Calculated properties

We ran GGA-PBEsol on diffusion of Ti along the coincidence interface between Ir(111) and N-terminated TiN(111) (16:13 coincidence cell, rotation angle 13.9°, TiN strained by 0.8% and 0.8%) (remark: the same calculation in r2SCAN missed its lab check; an idealized interface) and found that its energy of the substitutional Ti above the most stable state of Ti there is 1.05 eV and its energy of the Ti interstitial or interstitialcy above the most stable state of Ti there is 0.00 eV.
When an ordered monolayer of the alkyne C10H18 (R-C≡CH → RCC* + ½ H2, R = octyl) on bare RuAl(110) (3.99 molecules per nm², 1 per cell) is calculated with optB88-vdW on rev-vdW-DF2 geometries (remark: not checked against measurements; r2SCAN+rVV10's magnetism here may be an artefact; noisy by about 0.05 eV), the work function of the uncoated surface is 4.92 eV.
When the Au/o-Hf0.5Zr0.5O2/Au stack in short circuit ((001)-oriented Pca2_1 film, (110)-oriented metal) (tFE = 8 cation layers, ordered cations, fcc-Au strained to the FE lattice, abrupt monodomain model, P vs. cubic fluorite, layer 1 at the interface P points away from) is calculated with r2SCAN+rVV10 (remark: not checked against measurements; the electrode is strained by up to 6.0%; an electrode reconstructed), the mean cation Bader charge in cation plane 7 is 2.67 e and the mean cation Bader charge in cation plane 8 is 2.55 e.
When a F–Ag defect pair (F_O–Ag_Zn) in wurtzite OZn (No. 186) (most stable configuration of each charge state) is calculated with HSE (remark: not checked against measurements), the transition level above valence band (+1/0) is 0.75 eV, the pressure coefficient of the transition level's height above the valence band (+1/0) is -2 meV/GPa and the pressure coefficient of the transition level's depth below the conduction band (+1/0) is 18 meV/GPa.
When one Ne atom on free-standing monolayer 1H-MoSe2 with one Se vacancy in the upper face is calculated with transition-state theory on r2SCAN+rVV10 (remark: not checked against measurements; bonds of the sheet break open; new bonds form within the sheet; rough, by a factor of ten or more; no tunnelling), the log10 of the rate of crossing the barrier through the sheet in s⁻¹ (per opening, from the gas at 1 bar, 25 °C) is -99.4, the log10 of the prefactor for crossing the barrier through the sheet in s⁻¹ (per opening, from the gas at 1 bar, 25 °C) is 5.9, the log10 of the rate of crossing the barrier through the sheet in s⁻¹ (per opening, from the gas at 1 bar, 400 °C) is -40.5 and the log10 of the prefactor for crossing the barrier through the sheet in s⁻¹ (per opening, from the gas at 1 bar, 400 °C) is 6.2.
We ran HSE06 ΔSCF on r2SCAN+rVV10 geometries on a Cl atom (bonded to In; one of 3 alike) of intact adsorbed InCl3 on Si(100)-(2×1), with one OH and one H on each dimer, and every OH on the same side of the row (coverage 0.85 per nm²) (remark: its lab check passed, but had no case like this; the surface is metastable, as it has a lower form; less sure, as electrons probably drifted into a level that the hole pulls down) and found that its core-level Cl 2p3/2 binding energy (from the vacuum level of the adsorbate-free surface, calibrated to one measured line) is 203.74 eV.
We ran HSE on Al on Ga's site next to Li on Ga's site in beta-Ga2O3 (C2/m) (charge -1, spin 1/2, on the Ga site with 4 O at a mean 1.84 Å and the Ga site with 6 O at a mean 2.00 Å, about C1 symmetry, nucleus: Ga with 6 O at 1.84 to 2.15 Å, 4.28 Å from the atom with the most spin) (remark: the isotropic part lacks core polarization) and found that its isotropic ⁶⁹Ga hyperfine coupling a is -3.14 MHz and its axial ⁶⁹Ga hyperfine coupling b (A∥ = a + 2b) is 0.21 MHz.
We ran ωB97M-V//ωB97X-D3(BJ) on the gas-phase protolysis Rh(EtCp)(chd) + N2H4 → Rh(NH2NH)(chd) + EtCpH (EtCpH: 1-ethylcyclopentadiene, chd: 1,3-cyclohexadiene) and found that its Eckart tunneling factor at the highest transition state (100 °C) is 1.2, its Eckart tunneling factor at the highest transition state (200 °C) is 1.1, its Eckart tunneling factor at the highest transition state (300 °C) is 1.1 and its Eckart tunneling factor at the highest transition state (400 °C) is 1.
When the etch step (*O)2SiCl2 + HCl(g) → (*O)SiCl3 + *OH (HCl breaking the Si-O back bond; once the site has reacted with 1 HCl) on (101)-oriented SiO2 in the alpha-cristobalite phase with 4.9 surface Cl atoms per nm² (in-plane cell area of 1.63 nm²) is calculated with HSE06-D3(BJ)//r2SCAN+rVV10 with a ωB97M-V cluster correction (remark: r2SCAN+rVV10 missed its lab check on barriers), the activation barrier (from the adsorbed state) is 1.70 eV, the transition-state energy (relative to the separated reactants) is 1.56 eV, the reverse barrier is 0.59 eV and the overall barrier (largest rise from any state to a later one) is 1.70 eV.
We ran ωB97M-V/SMD//B3LYP-D4 on the aqueous cleavage of the Sc-N bond of ScF2(H2O)-NHSc(OH)2(H2O) (a cluster model of ScN) by water (3 further explicit waters, in pure water, hydrolysis) (remark: this method missed its lab check; the metal has fewer neighbors than in many solids, so may react far more easily than its film; the metal may hold too few waters; ωB97M-V's barriers on metals are below measured ones; forms with a further bridge, which can be much lower, were left out) and found that its Gibbs energy barrier at 25 °C (largest rise from the reactants or any minimum reached first) is 45.1 kJ/mol and its log10 of the Eyring rate per bond in s⁻¹ (25 °C, in pure water) is 4.9.
When C diffusion along the coincidence interface of Cu(111) with Ti-terminated TiN(111) (matched at 4:3 surface cells, rotated by 30°, TiN strained by -2.4% and -2.4%) is calculated with RPBE (remark: the same calculation in r2SCAN missed its lab check; an idealized interface), the energy of the substitutional C above the most stable state of C there is 1.04 eV and the energy of the interstitial C above the most stable state of C there is 0.00 eV.
When substitutional Ir on the Ti site (Ir_Ti) in tetragonal O3SrTi (No. 140) (charge +2, spin 3/2, about C1 symmetry, nucleus: O with 2 Ti at 1.91 to 2.01 Å and 2 Sr at 2.70 to 2.72 Å, 4.31 Å from the atom with the most spin, mean of 6 alike) is calculated with PBEsol on HSE06 geometries (remark: some of the distortion may be the host's own), the isotropic ¹⁷O hyperfine coupling a is -0.29 MHz, the axial ¹⁷O hyperfine coupling b (A∥ = a + 2b) is -0.68 MHz, the quadrupole coupling eQVzz/h of ¹⁷O is -0.52 MHz and the net spin on the atom (in its Voronoi cell) is 0.012 electrons.